DFT results

Crystal, Symmetry, System, Method, Maximum PF/τ at room temperature with a Seebeck coefficient of at least 100 μV/K in magnitude [×10¹⁰ W/(m K² s)]
Ge3 Na1 P3, "Pmc2₁, no. 26", conduction-band electrons, r2SCAN + SOC, 2.5